Calculated properties

TeZn (F-43m, no. 216), slip by 1/2[1-10] on the (111) plane, on the shuffle plane, electron density ne = 2×10²⁰ /cm³ (free carriers) | LDA on r2SCAN geometries (remark: not checked against measurements) | γus (normal and lateral relaxation) 615 mJ/m²
bare RuAl(110) surface, surface Ru atom (bonded to H, 6 Al and 4 Ru, and to C and Zn of the adsorbate; 0.2 Å above the adsorbate-free surface's top heavy atom; one of 2 alike) beside intact adsorbed ZnEt2, coverage 1.00 × 10¹⁴ cm⁻² | RPBE ΔSCF on r2SCAN+rVV10 geometries (remark: its lab check passed, but had no case like this; at best metastable, as a reacted form is lower) | Ru 3d5/2 core-level shift with respect to the substrate line 0.26 eV